Crystal; Space group; System; Functional; Calculated smallest direct gap [eV]
rhombohedral SrThBr6; R-3; +2% biaxial (0001) strain at constant perpendicular cell length; DFT-HSE06; 5.581
monoclinic In3SiCN3; Pm; -; DFT-HSE06; 1.855